DFT results

Task: estimate the rev-vdW-DF2 result for C at a subsurface interstitial site of the Si/Ti-terminated Ti5Si3(0001) surface (most stable subsurface site within 2.15 Å of the surface, 2.1 C per nm²).
Answer: C height above the topmost atoms of the clean surface -1.32 angstrom, shortest C–Ti distance 2.09 angstrom and C Bader charge -1.85 e